Simulation summary

## amorphous SiO2 with 4.1 OH per nm², H2 adsorbed on a full inhibitor layer of pivalic acid (bound by tBuCOOH + OH* → C5H9O2* + H2O; 2.8 per nm²), 1.45 nm² cell
ωB97M-V//r2SCAN+rVV10 results
remark: r2SCAN+rVV10 missed its lab check on layers' densities and losses; one patch of a glass that a learned potential made; the slab has a lower form
non-dissociative adsorption energy (negative if bound): -0.13 eV